Calculated properties

formula & space group & functional & computed band gap Eg [eV] \\
\hline
HfTe3Se & Ama2 & optB88-vdW & 0.00 \\